Computed values

We ran one-shot HSE06 on r2SCAN+rVV10 orbitals and geometries on a t-Hf0.5Zr0.5O2 (100) slab in vacuum (P42/nmc, 8 cation layers) (indexed using lattice parameters 3.6, 3.6 and 5.2 Å, alternating planes of hafnium and zirconium, uptake of 3 HF per 37 Å² cell on each face) (remark: not checked against measurements; the bare film is only metastable; it may have no barrier to the lower form; only metastable) and found that its ΔE_ads per HF vs. the bare slab (exothermic if negative) is -1.836 eV. We ran one-shot HSE06 on r2SCAN+rVV10 orbitals and geometries on a free-standing (101) film of 5 cation layers cut from tetragonal (P42/nmc) HfO2 (indexed on a 3.6 × 3.6 × 5.2 Å cell, with 4 × (O added as a peroxide) on each face per 45 Å² cell) (remark: not checked against measurements; the bare film is only metastable; it may have no barrier to the lower form; only metastable) and found that its surface peroxide formation energy E_f per extra O atom (bare slab reference, O2 reservoir, negative if favorable) is 0.754 eV and its shift in bulk-based ionization potential from the bare-slab value (averaged over both surfaces) is 0.54 eV. When a freestanding ZrO2 membrane with (010) faces and 6 cation layers, derived from the centrosymmetric Pbcn polymorph (H2O adsorbed on both surfaces at 2 per 26 Å² each, indexed to lattice parameters 5.0, 5.6 and 5.2 Å) is calculated with r2SCAN on r2SCAN+rVV10 geometries (remark: the same calculation in r2SCAN+rVV10 missed its lab check; the Pbcn crystal isn't quite a minimum; the bare film is only metastable; it may have no barrier to the lower form; only metastable), the ΔE_ads per H2O vs. the bare slab (exothermic if negative) is -2.173 eV.